Computed values

Calculations on the reaction [C2H3O2]* + Hf(MeCp)2Me2 → Me* + [C2H3O2]Hf(MeCp)2Me (Hf(MeCp)2Me2 = dimethylbis(methylcyclopentadienyl)hafnium) at a full inhibitor layer of acetic acid (bound by AcOH + OH* → C2H3O2* + H2O; 3.4 per nm²), less one molecule per cell, on amorphous SiO2 with 4.1 OH per nm² (1.45 nm² cell, gas at 10 Pa) with transition-state theory on r2SCAN+rVV10 (remark: not checked against measurements; from a constrained structure, not a true saddle; one patch of a glass that a learned potential made; the slab has a lower form; with estimated vibrations) yield a base-10 logarithm of the per-site net rate in s⁻¹ at 150 °C, assuming no competing reactions of -10.5, a base-10 logarithm of the per-site net rate in s⁻¹ at 250 °C, assuming no competing reactions of -9.1 and a base-10 logarithm of the per-site net rate in s⁻¹ at 350 °C, assuming no competing reactions of -8.2. Calculations on the reaction Mo(NtBu)2(NMe2)* + H2 → MoH(NtBu)2* + HNMe2 on a-Al2O3 (7.2 OH/nm²) after the reaction O-H* + Mo(NtBu)2(NMe2)2 → O-Mo(NtBu)2(NMe2)* + HNMe2 (A = 2.22 nm², P = 10 Pa) with transition-state theory on optB88-vdW//r2SCAN+rVV10 (remark: not checked against measurements; one patch of a glass that a learned potential made; the precursor's own reaction is doubtful; the slab has a lower form) yield a base-10 logarithm of the per-site net rate in s⁻¹ at 150 °C, assuming no competing reactions of -13.1, a base-10 logarithm of the per-site net rate in s⁻¹ at 250 °C, assuming no competing reactions of -10.1, a base-10 logarithm of the per-site net rate in s⁻¹ at 350 °C, assuming no competing reactions of -8.1 and a base-10 logarithm of the per-site net rate in s⁻¹ at 450 °C, assuming no competing reactions of -6.6. Calculations on the reaction Ru(C6H6)(chd·H)* + H2 → RuH(C6H6)(chd·H)* + H* (with that H on an atom that held the fragment) on amorphous Si3N4 with 4.3 NH2 and 4.3 NH per nm², carrying the product of N-H* + Ru(C6H6)(chd) → N-Ru(C6H6)(chd·H)* (A = 1.16 nm², P = 10 Pa) with transition-state theory on ωB97M-V//r2SCAN+rVV10 (remark: not checked against measurements; a lower path may exist; its edge-sharing tetrahedra may be unusually reactive; one patch of a glass that a learned potential made; the precursor's own reaction is doubtful; the product can fall back, so it assumes a further step that takes 1 s; the slab has a lower form; with estimated vibrations) yield a base-10 logarithm of the per-site net rate in s⁻¹ at 150 °C, assuming no competing reactions of -5.6, a base-10 logarithm of the per-site net rate in s⁻¹ at 250 °C, assuming no competing reactions of -6.6, a base-10 logarithm of the per-site net rate in s⁻¹ at 350 °C, assuming no competing reactions of -7.3 and a base-10 logarithm of the per-site net rate in s⁻¹ at 450 °C, assuming no competing reactions of -7.8. With transition-state theory on optB88-vdW//r2SCAN+rVV10, we obtain for the reaction [C2H3O2]* + MoCp2H2 → H* + [C2H3O2]MoH(C5H5)2* (MoCp2H2 = bis(cyclopentadienyl)dihydridomolybdenum) at a full inhibitor layer of acetic acid (bound by AcOH → C2H3O2* + ½ H2; 7.4 per nm²), less one molecule per cell, on clean (110) facet of W (A = 1.48 nm², P = 10 Pa) (remark: not checked against measurements; from a constrained structure, not a true saddle; the final products' energy is unknown; with estimated vibrations) a base-10 logarithm of the per-site net rate in s⁻¹ at 150 °C, assuming no competing reactions of -84.3, a base-10 logarithm of the per-site net rate in s⁻¹ at 250 °C, assuming no competing reactions of -68.3 and a base-10 logarithm of the per-site net rate in s⁻¹ at 350 °C, assuming no competing reactions of -57.5. With transition-state theory on optB88-vdW//r2SCAN+rVV10, we obtain for the reaction [C4H9S]* + Ti(NMe2)4 → NMe2* + [C4H9S]Ti(NMe2)3 (Ti(NMe2)4 = tetrakis(dimethylamido)titanium) at a full inhibitor layer of butanethiol (bound by BuSH → C4H9S* + ½ H2; 5.7 per nm²), less one molecule per cell, on clean (0001) facet of Ru (A = 1.57 nm², P = 10 Pa) (remark: not checked against measurements; from a constrained structure, not a true saddle; the final products' energy is unknown; with estimated vibrations) a base-10 logarithm of the per-site net rate in s⁻¹ at 150 °C, assuming no competing reactions of -46.5, a base-10 logarithm of the per-site net rate in s⁻¹ at 250 °C, assuming no competing reactions of -39.0 and a base-10 logarithm of the per-site net rate in s⁻¹ at 350 °C, assuming no competing reactions of -33.8. Calculations on the reaction O-[C4H12NSi]* + HfI4 → O-HfI3* + [C4H12NSi]I at a full inhibitor layer of bis(dimethylamino)dimethylsilane (bound by SiMe2(NMe2)2 + H* → SiC4H12N* + C2H7N; 1.7 per nm²) on amorphous HfO2 with 6.7 OH per nm² (1.19 nm² cell, gas at 10 Pa) with transition-state theory on HSE06-D3(BJ)//r2SCAN+rVV10 (remark: not checked against measurements; an unconfirmed saddle; one patch of a glass that a learned potential made; with estimated vibrations) yield a base-10 logarithm of the per-site net rate in s⁻¹ at 150 °C, assuming no competing reactions of -13.6, a base-10 logarithm of the per-site net rate in s⁻¹ at 250 °C, assuming no competing reactions of -11.5 and a base-10 logarithm of the per-site net rate in s⁻¹ at 350 °C, assuming no competing reactions of -10.1. Calculations on the reaction Cl* + H2 → H* + HCl on Cu(100), with half a layer of Cl in fourfold hollows (c(2×2)) (A = 1.01 nm², P = 10 Pa) with transition-state theory on r2SCAN+rVV10 (remark: this method missed its lab check on barriers) yield a base-10 logarithm of the per-site net rate in s⁻¹ at 150 °C, assuming no competing reactions of -13.0, a base-10 logarithm of the per-site net rate in s⁻¹ at 250 °C, assuming no competing reactions of -10.1, a base-10 logarithm of the per-site net rate in s⁻¹ at 350 °C, assuming no competing reactions of -8.1 and a base-10 logarithm of the per-site net rate in s⁻¹ at 450 °C, assuming no competing reactions of -6.6. Calculations on the reaction N-H* + RuO4 → N-RuO3(OH)* on NH2/OH/NH-terminated amorphous Si2N2O (1.7, 3.4 and 3.4 groups/nm², respectively) (A = 1.18 nm², P = 10 Pa) with transition-state theory on rev-vdW-DF2//r2SCAN+rVV10 (remark: this method missed its lab check on sticking probabilities; an electron probably moves on adsorption; its edge-sharing tetrahedra may be unusually reactive; one patch of a glass that a learned potential made; the product can fall back, so it assumes a further step that takes 1 s; the slab has a lower form; with estimated vibrations) yield a base-10 logarithm of the per-site net rate in s⁻¹ at 150 °C, assuming no competing reactions of -18.6, a base-10 logarithm of the per-site net rate in s⁻¹ at 250 °C, assuming no competing reactions of -17.5, a base-10 logarithm of the per-site net rate in s⁻¹ at 350 °C, assuming no competing reactions of -16.8 and a base-10 logarithm of the per-site net rate in s⁻¹ at 450 °C, assuming no competing reactions of -16.3. Calculations on the reaction toluidine → C7H8N* + H* (by C-H scission; toluidine = p-toluidine) on clean (110) facet of Mo (A = 1.12 nm², P = 10 Pa) with transition-state theory on r2SCAN+rVV10 (remark: this method missed its lab check on sticking probabilities) yield a base-10 logarithm of the per-site net rate in s⁻¹ at 150 °C, assuming no competing reactions of 4.4, a base-10 logarithm of the per-site net rate in s⁻¹ at 250 °C, assuming no competing reactions of 4.3, a base-10 logarithm of the per-site net rate in s⁻¹ at 350 °C, assuming no competing reactions of 4.3 and a base-10 logarithm of the per-site net rate in s⁻¹ at 450 °C, assuming no competing reactions of 4.3. With transition-state theory on HSE06-D3(BJ)//r2SCAN+rVV10, we obtain for the reaction Ru(tmm)(CO)3 → Ru(tmm)(CO)2* + CO (Ru(tmm)(CO)3 = tricarbonyl(trimethylenemethane)ruthenium) on Si(100)-(2×1), with one H on each dimer atom (1.18 nm² cell, gas at 10 Pa) (remark: r2SCAN+rVV10 missed its lab check on sticking probabilities; with estimated vibrations) a base-10 logarithm of the per-site net rate in s⁻¹ at 150 °C, assuming no competing reactions of -14.1, a base-10 logarithm of the per-site net rate in s⁻¹ at 250 °C, assuming no competing reactions of -11.3, a base-10 logarithm of the per-site net rate in s⁻¹ at 350 °C, assuming no competing reactions of -9.3 and a base-10 logarithm of the per-site net rate in s⁻¹ at 450 °C, assuming no competing reactions of -7.9. With transition-state theory on r2SCAN+rVV10, we obtain for the reaction HfCl4 → HfCl3* + Cl* at a full inhibitor layer of acetylacetone (enol) (bound by Hacac → C5H7O2* + H*; 2.6 per nm²), less one molecule per cell, on bare C54-TiSi2(001) (1.57 nm² cell, gas at 10 Pa) (remark: not checked against measurements; from a constrained structure, not a true saddle; the product can fall back, so it assumes a further step that takes 1 s; the slab has a lower form; with estimated vibrations) a base-10 logarithm of the per-site net rate in s⁻¹ at 150 °C, assuming no competing reactions of -3.1, a base-10 logarithm of the per-site net rate in s⁻¹ at 250 °C, assuming no competing reactions of -2.5 and a base-10 logarithm of the per-site net rate in s⁻¹ at 350 °C, assuming no competing reactions of -2.1. Calculations on the reaction C4H12NOSi* + H* → C4H13NOSi at a full inhibitor layer of bis(dimethylamino)dimethylsilane (bound by SiMe2(NMe2)2 + H* → SiC4H12N* + C2H7N; 2.3 per nm²) on hydroxylated ZrO2(-111) in the monoclinic phase, with 4.5 bridging OH/nm² (slab cell with a surface area of 1.33 nm²) with transition-state theory on HSE06-D3(BJ)//r2SCAN+rVV10 (remark: r2SCAN+rVV10 missed its lab check on layers' densities and losses) yield a base-10 logarithm of the per-site net rate in s⁻¹ at 150 °C, assuming no competing reactions of -10.2, a base-10 logarithm of the per-site net rate in s⁻¹ at 250 °C, assuming no competing reactions of -4.3, a base-10 logarithm of the per-site net rate in s⁻¹ at 350 °C, assuming no competing reactions of -0.3 and a base-10 logarithm of the per-site net rate in s⁻¹ at 450 °C, assuming no competing reactions of 2.5. With transition-state theory on r2SCAN+rVV10, we obtain for the reaction Ru(EtCp)2 → C14H17Ru* + H* (by C-H scission; Ru(EtCp)2 = bis(ethylcyclopentadienyl)ruthenium) at a full inhibitor layer of butanethiol (bound by BuSH + OH* → C4H9S* + H2O; 5.7 per nm²), less one molecule per cell, on wurtzite CoO(0001) with 5.7 bridging OH per nm² (a model of native cobalt oxide) (A = 1.40 nm², P = 10 Pa) (remark: not checked against measurements; from a constrained structure, not a true saddle; the final products' energy is unknown; with estimated vibrations) a base-10 logarithm of the per-site net rate in s⁻¹ at 150 °C, assuming no competing reactions of -31.3, a base-10 logarithm of the per-site net rate in s⁻¹ at 250 °C, assuming no competing reactions of -25.5 and a base-10 logarithm of the per-site net rate in s⁻¹ at 350 °C, assuming no competing reactions of -21.6. With transition-state theory on r2SCAN+rVV10, we obtain for the reaction Ru(dmbd)(CO)3 → Ru(dmbd)(CO)2* + CO* (Ru(dmbd)(CO)3 = tricarbonyl(2,3-dimethylbutadiene)ruthenium) at a full inhibitor layer of butanethiol (bound by BuSH → C4H9S* + ½ H2; 5.6 per nm²), less one molecule per cell, on bare TiN(100) surface (A = 1.78 nm², P = 10 Pa) (remark: not checked against measurements; a spectator ligand has slipped on or left its metal; from a constrained structure, not a true saddle; its electronic state is in doubt; other bonds change too; the inhibitors move aside, over an unknown barrier; the product can fall back, so it assumes a further step that takes 1 s; the reference layer relaxed to a lower form; with estimated vibrations) a base-10 logarithm of the per-site net rate in s⁻¹ at 150 °C, assuming no competing reactions of -39.9, a base-10 logarithm of the per-site net rate in s⁻¹ at 250 °C, assuming no competing reactions of -35.4 and a base-10 logarithm of the per-site net rate in s⁻¹ at 350 °C, assuming no competing reactions of -32.3. Calculations on the reaction PCl3 → PCl2* + Cl* on clean p(2×2)-reconstructed Si0.5Ge0.5(100) surface with asymmetric dimers (A = 1.22 nm², P = 10 Pa) with transition-state theory on optB88-vdW//r2SCAN+rVV10 (remark: r2SCAN+rVV10 missed its lab check on sticking probabilities; an upper limit; no saddle was found; one random arrangement of the alloy) yield a base-10 logarithm of the per-site net rate in s⁻¹ at 150 °C, assuming no competing reactions of 4.3, a base-10 logarithm of the per-site net rate in s⁻¹ at 250 °C, assuming no competing reactions of 4.3, a base-10 logarithm of the per-site net rate in s⁻¹ at 350 °C, assuming no competing reactions of 4.3 and a base-10 logarithm of the per-site net rate in s⁻¹ at 450 °C, assuming no competing reactions of 4.2. Calculations on the reaction [C2H3O2]* + HfCl4 → Cl* + [C2H3O2]HfCl3* at a full inhibitor layer of acetic acid (bound by AcOH + OH* → C2H3O2* + H2O; 4.1 per nm²), less one molecule per cell, on amorphous MoO3 with 4.1 OH/nm² (model of the native oxide on Mo) (A = 1.46 nm², P = 10 Pa) with transition-state theory on ωB97M-V//r2SCAN+rVV10 (remark: not checked against measurements; a structure isn't fully relaxed; one patch of a glass that a learned potential made; other bonds change too; the product can fall back, so it assumes a further step that takes 1 s; the reference layer relaxed to a lower form; with estimated vibrations) yield a base-10 logarithm of the per-site net rate in s⁻¹ at 150 °C, assuming no competing reactions of 1.5, a base-10 logarithm of the per-site net rate in s⁻¹ at 250 °C, assuming no competing reactions of -1.5 and a base-10 logarithm of the per-site net rate in s⁻¹ at 350 °C, assuming no competing reactions of -3.5. Calculations on the reaction [C4H9S]* + HfCl4 → Cl* + [C4H9S]HfCl3 at a full inhibitor layer of butanethiol (bound by BuSH + OH* → C4H9S* + H2O; 5.6 per nm²) on Cu2O(100) model of the Cu native oxide, with 5.6 bridging OH sites per nm² (A = 1.43 nm², P = 10 Pa) with transition-state theory on rev-vdW-DF2//r2SCAN+rVV10 (remark: not checked against measurements; from a constrained structure, not a true saddle; the final products' energy is unknown; with estimated vibrations) yield a base-10 logarithm of the per-site net rate in s⁻¹ at 150 °C, assuming no competing reactions of -44.9, a base-10 logarithm of the per-site net rate in s⁻¹ at 250 °C, assuming no competing reactions of -36.4 and a base-10 logarithm of the per-site net rate in s⁻¹ at 350 °C, assuming no competing reactions of -30.5. Calculations on the reaction O-H* + MoOCl4 → O-MoCl4(OH)* on a-Ta2O5 slab with 4.7 surface OH per nm² (A = 1.27 nm², P = 10 Pa) with transition-state theory on HSE06-D3(BJ)//r2SCAN+rVV10 (remark: r2SCAN+rVV10 missed its lab check on sticking probabilities; includes a surface proton's move; one patch of a glass that a learned potential made; the product can fall back, so it assumes a further step that takes 1 s; the slab has a lower form; with estimated vibrations) yield a base-10 logarithm of the per-site net rate in s⁻¹ at 150 °C, assuming no competing reactions of -8.4, a base-10 logarithm of the per-site net rate in s⁻¹ at 250 °C, assuming no competing reactions of -6.9, a base-10 logarithm of the per-site net rate in s⁻¹ at 350 °C, assuming no competing reactions of -6.0 and a base-10 logarithm of the per-site net rate in s⁻¹ at 450 °C, assuming no competing reactions of -6.4.